Compound  Space group  Case  Functional  Remark  Highest zone-center phonon [cm⁻¹]
Ni$_{2}$RhZn$_{3}$  P4/mmm, No. 123  -  MACE-MPA-0 (machine-learned potential)  without LO-TO splitting  206
wurtzite MgTe  P63mc  -3% uniaxial strain along [11-20], other dimensions held  DFT-LDA  without LO-TO splitting  281
CTa  Cmcm, No. 63  -  PET-OMAD-S (machine-learned potential)  without LO-TO splitting  629
GeRu$_{2}$Ti  P4/mmm, No. 123  -  r²SCAN  without LO-TO splitting  263
GeSn6C  P3m1  +1.2% biaxial strain in the (0001) plane  r²SCAN  without LO-TO splitting  516
Ba$_{2}$CaS$_{4}$Sr  P2/m, No. 10  uniaxial strain ∥ [100]: +1.5%  GGA-PBEsol  without LO-TO splitting  246
MoSe$_{6}$W  P4/n, No. 85  -  GGA-PBEsol  doubtful: it relaxed to a cell whose proportions differ from the given one's by over 8%; without LO-TO splitting  374
CdHf$_{5}$  P4/mmm, No. 123  uniaxial strain ∥ [100]: -1%  r²SCAN  without LO-TO splitting  143
BiBr3  C2/m  -  rVV10  without LO-TO splitting  158
CCuNO  P6$_{3}$mc, No. 186  -  MACE-MPA-0 (machine-learned potential)  without LO-TO splitting  2342
GaInSb$_{2}$  P-4m2, No. 115  -  GGA-PBEsol  without LO-TO splitting  209
O$_{4}$SiZn$_{2}$-III  Pnma, No. 62  -  r²SCAN  without LO-TO splitting  1027
O$_{6}$PbSb$_{2}$  C2/m, No. 12  constrained to the PbV$_{2}$O$_{6}$ lattice  GGA-PBEsol  without LO-TO splitting  783
Lu$_{2}$MgO$_{6}$Ti  R-3, No. 148  -  PET-OMAD-S (machine-learned potential)  without LO-TO splitting  651
O$_{2}$SbY$_{2}$  I4/mmm, No. 139  -  SevenNet-l3i5 (machine-learned potential)  without LO-TO splitting  506
InAl2Bi3  Imm2  -  r²SCAN  without LO-TO splitting  279
SrCaAg2P2  P-3m1  -  r²SCAN  without LO-TO splitting  251
CdMg$_{2}$Se$_{5}$Zn$_{2}$  Imm2, No. 44  -  GGA-PBEsol  without LO-TO splitting  333
GeIn$_{6}$N$_{8}$Zn  P-42m, No. 111  -  GGA-PBEsol  without LO-TO splitting  654
alpha-P$_{4}$Ru  -  -  DFT-LDA  without LO-TO splitting  518
Br$_{6}$GeK$_{2}$Pb  R3, No. 146  -  PET-MAD-S 1.6 (machine-learned potential)  without LO-TO splitting  161
AlInSeTe$_{3}$Zn  P1, No. 1  -  GGA-PBEsol  without LO-TO splitting  330
K$_{2}$Li$_{2}$SeTe  P4mm, No. 99  +2.4% axial strain along [110] at fixed cross-section  r2SCAN+D3(BJ)  without LO-TO splitting  351
Al$_{5}$Pt$_{4}$Rh  P4/mmm, No. 123  -  GGA-PBEsol  without LO-TO splitting  350
Al$_{2}$In$_{2}$P$_{3}$Sb  R3m, No. 160  (11-20)-plane biaxial strain: -1%  HSE  without LO-TO splitting  449
Au$_{3}$RbTe$_{2}$  P-3m1, No. 164  -  r²SCAN  without LO-TO splitting  201
CdPb$_{3}$S$_{3}$Se  R3m, No. 160  -  GGA-PBEsol  without LO-TO splitting  235
Ga$_{2}$MgO$_{6}$Ti  R3, No. 146  -  r²SCAN  without LO-TO splitting  703
Ni$_{3}$V$_{2}$  I4/mmm, No. 139  constrained to the V$_{2}$Pd$_{3}$ lattice  r²SCAN  without LO-TO splitting  187
Co$_{7}$NiTi$_{4}$  P2/m, No. 10  at p = 10 GPa  CHGNet 0.3.0 (machine-learned potential)  without LO-TO splitting  394
Sr2GeTe2F2  P-4m2  -  r²SCAN  without LO-TO splitting  270
Ag$_{2}$BInS$_{4}$  I-4, No. 82  (001) biaxial strain, ε$_{∥}$ = +3%, ε$_{⊥}$ = 0  r²SCAN  without LO-TO splitting  556